{"formula": "ordered Sn0.5Si0.5C", "sg": "No. 186", "case": "-0.75% uniaxial strain along [11-20]", "xc": "DFT (PBEsol)", "length of lattice vector a [Å]": 3.319, "unit-cell parameter c [Å]": 10.93, "density [g cm⁻³]": 5.464, "average nearest-neighbor distance [Å]": 1.948, "shortest bond length from Sn to its first coordination sphere [Å]": 2.092, "longest Sn–neighbour distance in the first coordination sphere [Å]": 2.194}